{"compound": "3R-indium monoselenide", "system": "interstitial palladium (Pd_i)", "method": "DD-RSH-CAM", "remark": "a lower state may be missing; this method missed its lab check", "highest stable charge state [e]": 1, "lowest value of q among the stable charge states [e]": 0.00}